Computed values

crystal & case & functional & remark & result \\
\hline
OH-terminated amorphous HfO2 (6.7 OH nm⁻²) & reaction Hf(NMe2)4 → HfC8H24N4(H)* (in which the surface's O-H bond parts, with what it took from the surface in brackets; Hf(NMe2)4 = tetrakis(dimethylamido)hafnium) at a full inhibitor layer of butyltrihydroxysilane (bound by Si(nBu)(OH)3 + OH* → SiC4H11O3* + H2O; 4.2 per nm²), lateral cell area: 1.19 nm² & optB88-vdW//r2SCAN+rVV10 & not checked against measurements; one patch of a glass that a learned potential made; the reference layer relaxed to a lower form & adsorbed-product state energy with respect to the isolated reactants -1.28 eV \\
bare TiN(100) slab & reaction MoO2Cl2 → MoO2Cl* + Cl* at a full inhibitor layer of benzaldehyde (bound by benzaldehyde → benzaldehyde*; 2.2 per nm²), lateral cell area: 1.78 nm² & rev-vdW-DF2//r2SCAN+rVV10 & not checked against measurements; its electronic state is in doubt; other bonds change too; the inhibitors move aside, over an unknown barrier & adsorbed-product state energy with respect to the isolated reactants -3.28 eV \\
β-Si3N4(0001) with 6.0 OH and 6.0 NH per nm², carrying the product of O-H* + Mo(C6H6)2 → O-Mo(C6H6)(C6H6·H)* & reaction Mo(C6H6)(C6H6·H)* + H2 → Mo(C6H6·H)(H2)* + C6H6 (with the co-reactant's H-H bond parted), lateral cell area: 1.50 nm² & r2SCAN+rVV10 & not checked against measurements; the slab has a lower form & adsorbed-product state energy with respect to the isolated reactants 0.03 eV; reaction energy from the separated reactants to the separated products 0.39 eV; reaction energy for desorption of the gaseous product 0.36 eV \\
Mo (110), bare & reaction Ta(NtBu)(NMe2)3 → Ta(NtBu)(NMe2)2* + NMe2* (Ta(NtBu)(NMe2)3 = (tert-butylimido)tris(dimethylamido)tantalum) at a full inhibitor layer of aniline (bound by aniline → C6H6N* + ½ H2; 2.6 per nm²), less one molecule per cell,, lateral cell area: 1.54 nm² & rev-vdW-DF2//r2SCAN+rVV10 & not checked against measurements & adsorbed-product state energy with respect to the isolated reactants -1.29 eV \\
model native oxide of Mo: a-MoO3, 4.1 OH nm⁻² & reaction O-[C4H12NSi]* + MoCl5 → O-MoCl4* + [C4H12NSi]Cl at a full inhibitor layer of bis(dimethylamino)dimethylsilane (bound by SiMe2(NMe2)2 + H* → SiC4H12N* + C2H7N; 2.0 per nm²), less one molecule per cell,, lateral cell area: 1.46 nm² & HSE06-D3(BJ)//r2SCAN+rVV10 & not checked against measurements; one patch of a glass that a learned potential made & adsorbed-product state energy with respect to the isolated reactants -0.50 eV; reaction energy from the separated reactants to the separated products 0.41 eV \\
Cu (100), bare & reaction Hf(NMe2)4 → Hf(NMe2)3* + NMe2* (Hf(NMe2)4 = tetrakis(dimethylamido)hafnium) at a full inhibitor layer of aniline (bound by aniline → C6H6N* + ½ H2; 3.9 per nm²), lateral cell area: 1.01 nm² & r2SCAN+rVV10 & not checked against measurements; the inhibitors move aside, over an unknown barrier & adsorbed-product state energy with respect to the isolated reactants 0.98 eV \\
W (110), bare & reaction ZrCp(NMe2)3 → C11H22N3Zr* + H* (by C-H scission; ZrCp(NMe2)3 = (cyclopentadienyl)tris(dimethylamido)zirconium) at a full inhibitor layer of (dimethylamino)trimethylsilane (bound by SiMe3(NMe2) → SiC5H14N* + ½ H2; 2.0 per nm²), lateral cell area: 1.48 nm² & rev-vdW-DF2//r2SCAN+rVV10 & not checked against measurements; a product has no bond to the surface, and might desorb & adsorbed-product state energy with respect to the isolated reactants 0.31 eV \\
(NH2 + H)/Si(100)-(2×1) (1 NH2 and 1 H per dimer, all NH2 on the same side of the row) & reaction Si-H* + Ru(dmbd)(CO)3 → Si-Ru(CO)3(dmbd·H)* (Ru(dmbd)(CO)3 = tricarbonyl(2,3-dimethylbutadiene)ruthenium), lateral cell area: 1.18 nm² & HSE06-D3(BJ)//r2SCAN+rVV10 & not checked against measurements & adsorbed-product state energy with respect to the isolated reactants -0.33 eV \\
OH-covered Cu2O(100) (5.6 bridging OH per nm²), a model for native Cu oxide & reaction butanal → butanal* (bound by its C and its O, with one of the surface's OH pulled off it and onto the C), lateral cell area: 1.43 nm² & rev-vdW-DF2//r2SCAN+rVV10 & not checked against measurements & adsorbed-product state energy with respect to the isolated reactants -0.73 eV \\
wurtzite-type CoO(0001) surface with a bridging OH coverage of 5.7 nm⁻² (model of the native oxide of Co) & reaction Ru(tmm)(CO)3 → Ru(tmm)(CO)2* + CO (Ru(tmm)(CO)3 = tricarbonyl(trimethylenemethane)ruthenium) at a full inhibitor layer of 3-hexyne (bound by hexyne + H* → C6H11*; 2.8 per nm²), less one molecule per cell,, lateral cell area: 1.40 nm² & optB88-vdW//r2SCAN+rVV10 & not checked against measurements; this method nearly closes the oxide's gap & adsorbed-product state energy with respect to the isolated reactants 0.28 eV; reaction energy from the separated reactants to the separated products 0.28 eV \\
Ru(0001), with a quarter layer of O in hcp hollows (2×2) & reaction Ru(EtCp)2 → C14H17Ru* + H* (by C-H scission, on the surface's metal atoms; Ru(EtCp)2 = bis(ethylcyclopentadienyl)ruthenium) at a full inhibitor layer of butanethiol (bound by BuSH → C4H9S* + ½ H2; 5.7 per nm²), less one molecule per cell,, 1.76 nm² cell & rev-vdW-DF2//r2SCAN+rVV10 & not checked against measurements; the reference layer relaxed to a lower form & adsorbed-product state energy with respect to the isolated reactants 1.32 eV \\
Ge(100)-(2×1), with one H on each dimer atom & reaction Ge-H* + MoO2Cl2 → Ge-(MoO2Cl2·H)*, 1.28 nm² cell & HSE06-D3(BJ)//r2SCAN+rVV10 & not checked against measurements & adsorbed-product state energy with respect to the isolated reactants -0.45 eV \\
Si0.5Ge0.5(100) with OH on the Si end and H on the Ge end of each dimer, placed on alternate sides of the row & reaction Ge-H* + Hf(NMe2)4 → Ge-Hf(NMe2)3* + HNMe2 (Hf(NMe2)4 = tetrakis(dimethylamido)hafnium), lateral cell area: 1.22 nm² & rev-vdW-DF2//r2SCAN+rVV10 & not checked against measurements; one random arrangement of the alloy & adsorbed-product state energy with respect to the isolated reactants -1.24 eV; reaction energy from the separated reactants to the separated products -0.38 eV; reaction energy between isolated reactants and isolated products, surface annealed -0.52 eV; reaction energy for desorption of the gaseous product 0.86 eV \\
Co (0001), bare & reaction Co(CO)3(NO) → Co(CO)2(NO)* + CO*, lateral cell area: 0.84 nm² & rev-vdW-DF2//r2SCAN+rVV10 & not checked against measurements & adsorbed-product state energy with respect to the isolated reactants -2.58 eV \\
OH-terminated amorphous SiO2 (4.1 OH nm⁻²) & reaction O-[C10H23Si]* + HfCl4 → O-HfCl3* + [C10H23Si]Cl at a full inhibitor layer of (dimethylamino)dimethyl(octyl)silane (bound by SiMe2(nOct)(NMe2) + H* → SiC10H23* + C2H7N; 2.8 per nm²), lateral cell area: 1.45 nm² & HSE06-D3(BJ)//r2SCAN+rVV10 & not checked against measurements; one patch of a glass that a learned potential made; the slab has a lower form & adsorbed-product state energy with respect to the isolated reactants 1.27 eV; reaction energy from the separated reactants to the separated products 0.79 eV \\
hydroxyl-covered wurtzite ZnO(0001) (bridging OH coverage 5.6 nm⁻²) & reaction Ru(tmm)(CO)3 → Ru(tmm)(CO)2* + CO (Ru(tmm)(CO)3 = tricarbonyl(trimethylenemethane)ruthenium) at a full inhibitor layer of (dimethylamino)trimethylsilane (bound by SiMe3(NMe2) + H* → SiC3H9* + C2H7N; 2.8 per nm²), less one molecule per cell,, lateral cell area: 1.44 nm² & rev-vdW-DF2//r2SCAN+rVV10 & not checked against measurements; the polar slab has an unscreened field & adsorbed-product state energy with respect to the isolated reactants 0.73 eV; reaction energy from the separated reactants to the separated products 0.66 eV \\